Task: estimate the r²SCAN+rVV10 on r²SCAN geometries result for one impact of a neutral 15 eV Ar atom on clean (110)-oriented tungsten surface (incident along the normal, aimed at a point 0.1 Å from the middle of the widest gap between the top atoms, on a line that passes 1.57 Å from W at the top and 1.73 Å from W at the top, slab at 0 K, at the moment of the greatest force on the projectile) (remark: not checked against measurements; one trajectory, not a mean).
Answer: potential energy with respect to the substrate at rest and the projectile at infinite separation 11.96 eV

Task: estimate the r²SCAN result for one impact of a neutral 6.8 eV Xe atom on bare Pt(111) (incident at 30° from the normal, on a line that passes 0.53 Å from Pt at the top and 0.58 Å from Pt 2.3 Å below the top, slab at 0 K, at the moment of the greatest force on the projectile) (remark: not checked against measurements; one trajectory, not a mean).
Answer: potential energy with respect to the substrate at rest and the projectile at infinite separation 4.30 eV